DFT results

LAK with a full core hole on r²SCAN geometries predicts that an O atom (neighbours In at 2.06 Å (which has 5 O), In at 2.15 Å (6 O), In at 2.25 Å (5 O)) in amorphous indium gallium zinc oxide with an atomic ratio of In:Ga:Zn = 4:2:3 (quenched, defect-free, sample ID 6, 1 eV broadening applied, energy calibrant: measured ZnO peak) (remark: such values missed their lab check; a learned potential made the glass) has an O K-edge absorption onset at a cross section of 0.25 Mb of 530.92 eV, an absorption-weighted mean photon energy ⟨E⟩ at the O K edge from 528 to 548 eV of 538.21 eV, a position of the 1st of 5 absorption peaks at the O K edge of 532.9 eV, an energy of the 2nd of 5 maxima in the oxygen K-edge X-ray absorption spectrum of 536.3 eV, an O K-edge absorption peak energy (3rd of 5 peaks) of 541.9 eV and an O K-edge XANES peak energy (peak 4 of 5) of 544.5 eV.